DFT results

Task: estimate the DFT-LDA result for Al6P5As (space group Pmm2).
Answer: atomic volume 20 Å³/atom

Q: What does r²SCAN+D3(BJ) give for RbAgCuBr4 (space group P4/nmm) (remark: doubtful: it includes the strain energy of another functional's geometry)?
A: The energy relative to the I-4m2 ordering is 29.37 meV per atom.